Simulation summary

We ran OFR2 on trigonal BaSrAg$_{6}$In in P3m1 and found that its D(E) averaged from about 0.4 eV below to about 0.4 eV above E$_{F}$ is 0.414 states/eV per atom and its ΔE$_{mix}$ vs. P-3m1 Sr$_{2}$Ag$_{6}$In and P-3m1 Ba$_{2}$Ag$_{6}$In is 2.499 meV/atom. When an Al-for-In substitution (10-fold site) in hexagonal Zn$_{2}$In$_{3}$ in P6$_{3}$/mmc (1 in 18) is calculated with r²SCAN, the D(E) averaged from about 0.4 eV below to about 0.4 eV above E$_{F}$ is 0.345 states/eV per atom. When a Zn-for-Ta substitution (6-fold site) in ε-TaN in P-62m (1 in 18) is calculated with rev-vdW-DF2, the D(E) averaged from about 0.4 eV below to about 0.4 eV above E$_{F}$ is 0.159 states/eV per atom. We ran r²SCAN on a Sb-for-Ge substitution (site 4 of 4) in triclinic Si$_{5}$CGe$_{4}$ in P1 (1 in 12) and found that its D(E) averaged from about 0.4 eV below to about 0.4 eV above E$_{F}$ is 0.092 states/eV per atom.